{"formula": "2H-tungsten diselenide", "case": "Ta at the W position next to Cl at the Se position, 2H polytype, at the measured lattice, charge 0, atom: Ta with 1 Cl at 2.50 Å and 5 Se at 2.54 to 2.56 Å, part of the defect", "xc": "HSE06 ΔSCF on r²SCAN geometries", "remark": "such values missed their lab check, which had only other elements; the frozen core may make Ta's shifts 10 to 20% too large", "Ta 4f core-level binding energy shift relative to substitutional Ta on the W site in charge state -1 [eV]": 0.69}
{"formula": "monoclinic HfO2", "sg": "P21/c", "case": "Si on Hf's site next to Ta on Hf's site, charge -1, atom: Ta with 7 O at 1.98 to 2.25 Å, part of the defect", "xc": "HSE06 ΔSCF on r²SCAN geometries", "remark": "such values missed their lab check, which had only other elements; the frozen core may make Ta's shifts 10 to 20% too large", "Ta 4f core-level binding energy shift relative to substitutional Ta on the Hf site in charge state +1 [eV]": -1.61}
{"formula": "TaN(001)/monoclinic HfO2(001)/TaN(001)", "case": "Ta atom (bonded to 5 N at 2.08 to 2.75 Å and 1 Cl at 2.48 Å; bonded to the added Cl; in the electrode's outer plane) at Cl on O's site (2.2 Å into the monoclinic HfO2(001) from the electrode's outer plane) in a stack", "xc": "LAK ΔSCF on r²SCAN geometries", "remark": "atoms' shifts narrowly missed their lab check; one small model of the interface; the stack has a lower, rebuilt form", "EB(Ta 4f, with defect) − EB(Ta 4f, same atom without defect) [eV]": -0.14}
{"formula": "ordered Hf0.5Zr0.5O2", "sg": "Pc, no. 7", "case": "Ta at the Hf position next to Al at the Hf position, polar orthorhombic phase, Hf and Zr in alternate (001) planes, charge 0, atom: Ta with 7 O at 1.93 to 2.25 Å, part of the defect", "xc": "r²SCAN ΔSCF", "remark": "such values missed their lab check, which had only other elements; the frozen core may make Ta's shifts 10 to 20% too large", "Ta 4f core-level binding energy shift relative to substitutional Ta on the Hf site in charge state +1 [eV]": -0.35, "Ta 4f initial-state CLS vs. Ta_Hf (q = +1) [eV]": -0.38, "core-hole screening contribution to the Ta 4f binding-energy shift with respect to substitutional Ta_Hf with charge +1 [eV]": 0.03}